Computed values

Task: estimate the r²SCAN result for Sr4Cu3Al (Pmm2).
Answer: elastic constant (C44) 19.6 GPa, elastic constant (C55) 16.4 GPa and elastic constant (C66) 14.5 GPa

Task: estimate the r²SCAN result for orthorhombic Nb2Ru5Ge (Pbam).
Answer: interband ε2 (3 eV) 38 and interband ε2 (5 eV) 13

Q: What does r2SCAN+U give for ZrVO4 (P21/c)?
A: The net moment is 0.00 μB/atom.

Q: What does r²SCAN give for monoclinic Cs7Mg6F19 (C2/m)?
A: The volume is 17.1 Å³/atom.

Task: estimate the r²SCAN result for tetragonal PaCo3P (I4mm).
Answer: states at the Fermi level 0.53 per eV per atom

Task: estimate the r²SCAN result for tetragonal Ca2Zn4GaAl3 (P-4m2).
Answer: states at the Fermi level per eV per atom of its element (Ca 3d) 0.36, states at the Fermi level per eV per atom of its element (Zn 3d) 0.013, states at the Fermi level per eV per atom of its element (Ga 4s) 0.045, states at the Fermi level per eV per atom of its element (Ga 4p) 0.36 and states at the Fermi level per eV per atom of its element (Al 3p) 0.52

Q: What does r²SCAN give for β-LuAlB4?
A: The electrons per atom (filled shells, B 2p) is 2.6 and the band centre from the Fermi level (filled shells, B 2p) is -5.12 eV.

Q: What does r²SCAN give for orthorhombic Y5Al (Cmmm)?
A: The mean Bader basin volume (Y) is 26.3 Å³ and the mean Bader basin volume (Al) is 41.8 Å³.

Q: What does r2SCAN+U give for triclinic Yb2CoRuO6 (P-1)?
A: The states at Fermi level with spin-orbit coupling is 0.96 per eV per atom.

Task: estimate the r2SCAN+rVV10 result for triclinic C11H20N2O3 (P1).
Answer: bulk modulus 14 GPa

Q: What does r²SCAN give for Ti2CrNi9 (P4/mmm)?
A: The electrons per atom (filled shells, Ti 3d) is 3.0, the band centre from the Fermi level (filled shells, Ti 3d) is -2.92 eV, the electrons per atom (filled shells, Cr 3d) is 5.1, the band centre from the Fermi level (filled shells, Cr 3d) is -2.37 eV, the electrons per atom (filled shells, Ni 3d) is 8.8 and the band centre from the Fermi level (filled shells, Ni 3d) is -2.21 eV.

Task: estimate the r²SCAN result for tetragonal ErRh2Ge2 (I4/mmm).
Answer: permittivity at 633 nm (ε1) -0.69 and permittivity at 633 nm (ε2) 16

Task: estimate the HSE06 result for monoclinic Na2ZnSnO4 (P2/m).
Answer: calculated band gap 3.38 eV

Task: estimate the r²SCAN result for ZrNb2Co (P21/m).
Answer: nearest neighbours (Nb–Co) 2.47 Å and nearest neighbours (Zr–Co) 2.64 Å

Task: estimate the r2SCAN+rVV10 result for triclinic C17H11Cl2N3Zn (P-1).
Answer: mean electron mass 2.20 m_e

Task: estimate the r²SCAN result for tetragonal Ir2AgZn9 (P4/mmm).
Answer: interband ε2 (0.5 eV) 81, interband ε2 (0.75 eV) 56, interband ε2 (1 eV) 62, interband ε2 (1.25 eV) 40, interband ε2 (1.5 eV) 23 and interband ε2 (2 eV) 14

Q: What does r2SCAN+rVV10 give for orthorhombic Er5CoSb2 (Pnma)?
A: The electrons per atom (filled shells, Er 5d) is 2.2, the band centre from the Fermi level (filled shells, Er 5d) is -1.99 eV, the electrons per atom (filled shells, Co 3d) is 7.9, the band centre from the Fermi level (filled shells, Co 3d) is -1.68 eV, the electrons per atom (filled shells, Sb 5s) is 1.5 and the band centre from the Fermi level (filled shells, Sb 5s) is -10.00 eV.

Task: estimate the r²SCAN result for tetragonal MgGa6 (P4/mmm).
Answer: shear modulus 15.0 GPa, Young's modulus 41.3 GPa, Poisson ratio 0.38, density 5.68 g/cm³, hydrostatic bulk modulus 58.2 GPa and universal anisotropy index 1.6

Task: estimate the r²SCAN result for Chevrel-type NpMo6Se8.
Answer: field gradient Vzz (Mo) -3.51 ×10²¹ V/m², field gradient's asymmetry (Mo) 0.71, quadrupole coupling size (Mo) 1.87 MHz and highest NQR line (Mo) 0.518 MHz

Q: What does HSE06 give for triclinic Cr3H9S2O15 (P1)?
A: The sizes of the largest moments within atomic spheres (Cr) is 2.43 μB.

Q: What does r2SCAN+rVV10 give for hexagonal WMo2Se2S4 (P-6m2)?
A: The electron mass (in the ab plane) is 0.44 m_e.

Task: estimate the r²SCAN result for orthorhombic MoNi4Ru (Cmcm).
Answer: plasma frequency 3.42 eV, rms Fermi velocity 2.73 ×10⁵ m/s, resistivity times mean free path 13.1 ×10⁻¹⁶ Ω m², lowest plasma frequency 2.84 eV, highest plasma frequency 4.04 eV and resistivity times mean free path along best axis 9.54 ×10⁻¹⁶ Ω m²

Task: estimate the r²SCAN result for Ba2AgIrO6 (Fm-3m).
Answer: field gradient Vzz (Ag) 0.00 ×10²¹ V/m², field gradient Vzz (Ba) 0.00 ×10²¹ V/m², field gradient Vzz (Ir) 0.00 ×10²¹ V/m², field gradient Vzz (O) 10.9 ×10²¹ V/m², field gradient's asymmetry (O) 0.00 and quadrupole coupling size (O) 6.74 MHz

Task: estimate the r²SCAN result for Sr4Pt2Al3 (C2/m).
Answer: plasma frequency 2.87 eV, rms Fermi velocity 4.67 ×10⁵ m/s, resistivity times mean free path 30.9 ×10⁻¹⁶ Ω m², lowest plasma frequency 2.29 eV, highest plasma frequency 3.65 eV and resistivity times mean free path along best axis 21.5 ×10⁻¹⁶ Ω m²

Q: What does r²SCAN give for triclinic ScZr4Ti (P-1)?
A: The states at the Fermi level per eV per atom of its element (Sc 3d) is 0.64, the states at the Fermi level per eV per atom of its element (Zr 4d) is 0.66 and the states at the Fermi level per eV per atom of its element (Ti 3d) is 0.82.

Q: What does r²SCAN give for rhombohedral SrPtZnAl (R3m)?
A: The states at the Fermi level is 0.36 per eV per atom.

Task: estimate the r²SCAN result for orthorhombic SrCa2In2Ge (Cmcm).
Answer: quadrupole coupling size (Ca) 0.687 MHz, highest NQR line (Ca) 0.146 MHz, field gradient Vzz (In) -9.79 ×10²¹ V/m², field gradient's asymmetry (In) 0.48, quadrupole coupling size (In) 183 MHz and highest NQR line (In) 29.9 MHz

Task: estimate the r²SCAN result for hexagonal Sr2NiZn2P3 (P6_3/mmc).
Answer: spin polarisation of current -10 %

Task: estimate the r²SCAN result for orthorhombic Ti4Ir3Pd (Pmma).
Answer: mean Bader basin volume (Ti) 9.3 Å³, mean Bader basin volume (Ir) 21.6 Å³ and mean Bader basin volume (Pd) 18.4 Å³

Q: What does r2SCAN + SOC give for orthorhombic KMg(NH)(NH2) (Pnma)?
A: The r2SCAN gap with the coupling is 2.34 eV.

Q: What does r2SCAN+rVV10 give for monoclinic CsRbSiTe2Se (C2/m)?
A: The volume is 39.7 Å³/atom.

Task: estimate the r2SCAN+rVV10 result for tetragonal Ba4AgZn (P4/mmm).
Answer: reflectance (450 nm) 44 %, reflectance (550 nm) 47 %, reflectance (633 nm) 53 % and reflectance (650 nm) 55 %